Simulation summary

When a surface Mo atom (bonded to O, H and 10 Mo; 1.2 Å below the adsorbate-free surface's top heavy atom; one of 2 alike) beside reacted SiH3(NiPr2) (split into C6H16NSi (on O) and H (on Mo)) on Mo(110) surface with a 1/2 ML (2×1) oxygen overlayer in threefold sites (adsorbed at an areal density of 0.89/nm²) is calculated with r2SCAN+rVV10 (remark: other products may be lower), the bond length Mo-O is 2.05 Å, the bond length Mo-H is 2.14 Å, the shortest bond length Mo-Mo is 2.60 Å and the longest bond length Mo-Mo is 3.21 Å.